Calculations on Mg16MnAl12 [Cm] with DFT (r2SCAN) yield an electrons per atom (filled shells, Mn 3d) of 5.6, a band centre from the Fermi level (filled shells, Mn 3d) of -3.21 eV, an electrons per atom (filled shells, Al 3p) of 3.0 and a band centre from the Fermi level (filled shells, Al 3p) of -3.24 eV.
With DFT (r2SCAN), we obtain for the scandium nickel germanide ScNi3Ge2 [P6/mmm] a formation energy of -0.5 eV/atom.
Calculations on the sodium protactinium neptunium telluride Na3Pa2NpTe6 [C2/m] with hybrid DFT (HSE06) yield a theoretical band gap of 0.0 eV.
With r²SCAN+rVV10, we obtain for PbCsSeF [R-3m] an electron density of states mass of 6.5 m_e, an effective density of conduction states at 300 K of 4.1e+20 per cm³, a distance to the next conduction band of 0.35 eV, a hole mass of 0.92 m_e, a hole density of states mass of 3.9 m_e and an effective density of valence states at 300 K of 1.9e+20 per cm³.
With DFT (r2SCAN), we obtain for Ag6SbAsS6 [R3] a bulk modulus of 32 GPa.
Calculations on TaWAl2 intermetallic [Pm] with DFT (r2SCAN) yield a formation energy of -0.2 eV/atom.
Calculations on ordered Ta0.2Nb0.8C [Immm] with DFT (r2SCAN) yield an elastic constant (C44) of 184 GPa, an elastic constant (C55) of 278 GPa and an elastic constant (C66) of 184 GPa.
With DFT (r2SCAN), we obtain for Y3PdGa5 intermetallic [P-62m] a unscreened plasma energy of free electrons of 2.68 eV, a least unscreened plasma energy over polarisations of 2.53 eV, a lowest plasmon of 14.17 eV, a sunlight absorbed by an opaque piece of 46 %, a daylight through a 10 nm film of 17 % and a width of hyperbolic range of 0.00 eV.
With DFT (r2SCAN), we obtain for Ag2HfTeO6 [Fm-3m] an elastic constant (C11) of 392 GPa, an elastic constant (C12) of 93.9 GPa and an elastic constant (C44) of 70.6 GPa.
Calculations on V2AgAsO8 [P-3m1] with DFT (r2SCAN) yield a volume of 13 Å³/atom.
Calculations on LaIr2Sn2 intermetallic [P21/m] with DFT (r2SCAN) yield a nearest neighbours (Ir–Sn) of 2.61 Å, a nearest neighbours (Ir–Ir) of 2.66 Å and a nearest neighbours (La–Ir) of 2.97 Å.
Calculations on the barium aluminum sulfide Ba2AlS4 [P21/m] with r²SCAN+rVV10 yield a shear modulus of 19.6 GPa, a Young's modulus of 50.0 GPa, a Poisson ratio of 0.28, a density of 3.86 g/cm³, a hydrostatic bulk modulus of 33.4 GPa and a universal anisotropy index of 1.9.
Calculations on Ti6FeZn2 intermetallic [P-62m] with DFT (r2SCAN) yield a largest spin moment within a sphere of 1.11 μB.
Calculations on Ti4SiN2S [P-6m2] with DFT (r2SCAN) yield a formation energy of -1.5 eV/atom.
Calculations on CaBi6O20P4 [P-1] with DFT (r2SCAN) yield an elastic constant (C24) of 0.2 GPa, an elastic constant (C25) of 4.9 GPa, an elastic constant (C26) of -3.6 GPa, an elastic constant (C34) of 2.9 GPa, an elastic constant (C35) of -2.1 GPa and an elastic constant (C36) of 8.6 GPa.
With DFT (r2SCAN), we obtain for CaIrZnGa [Amm2] a permittivity at 633 nm (ε1) of -12 and a permittivity at 633 nm (ε2) of 19.
With r²SCAN shifted to the HSE06 gap, we obtain for La3FeSiS7 [P63] a refractive index at 589 nm (across c) of 2.95 and a refractive index at 589 nm (along c) of 3.02.
Calculations on CuV2O10P2 [P21/c] with r²SCAN+U yield a nearest neighbours (P–O) of 1.52 Å, a nearest neighbours (V–O) of 1.65 Å and a nearest neighbours (Cu–O) of 1.94 Å.
With DFT (r2SCAN), we obtain for Ti4In intermetallic [Immm] a states at the Fermi level of 0.66 per eV per atom.
Calculations on the palladium indium antimonide PdInSb [P42/mmc] with DFT (r2SCAN) yield a shear modulus of 23.3 GPa, a Young's modulus of 64.2 GPa, a Poisson ratio of 0.38, a density of 8.35 g/cm³, a hydrostatic bulk modulus of 88.4 GPa and a universal anisotropy index of 0.09.
Calculations on the sodium gadolinium sulfide NaGdS2 [R-3m] with DFT (r2SCAN) yield a shear modulus of 31.7 GPa, a Young's modulus of 77.7 GPa, a Poisson ratio of 0.23, a density of 4.38 g/cm³, a hydrostatic bulk modulus of 46.1 GPa and a universal anisotropy index of 0.39.
With r²SCAN+U, we obtain for the cerium bromide Ce2Br5 [P21/m] an electron mass (along b) of 32 m_e.
Calculations on the lithium silver selenide LiAgSe [Pmn21] with DFT (r2SCAN) yield a volume of 20 Å³/atom.
With DFT (r2SCAN), we obtain for the copper indium hafnium selenide CuInHfSe3 [P21/m] a volume of 24 Å³/atom.